DFT results

Compound  Symmetry  Functional  Remark  Result
alpha-Na2Ti3Cl8  -  HSE06  -  max. atomic spin moment ms 1.708 μB
brannerite-type CuV2O6  C2/m, No. 12  GGA-PBEsol  not the ground state  average distance from the Cu site to its 4 nearest neighbors 2.039 Å